Al3AsSb2 (P3m1), at 2 GPa | PBEsol on HSE06 bands with spin–orbit coupling | spherically averaged electron mobility μn (300 K) 2421 cm²/Vs | electron mobility perpendicular to the c axis at 300 K 2709 cm²/Vs | electron mobility along the c axis at 300 K 1843 cm²/Vs | directionally averaged hole mobility at 300 K 813.4 cm²/Vs | in-plane (ab) hole mobility at 300 K 1122 cm²/Vs | out-of-plane (c-axis) hole mobility at 300 K 195.4 cm²/Vs
Al7P3As3Sb (No. 160) | r2SCAN meta-GGA | effective mass of electrons 0.34 m0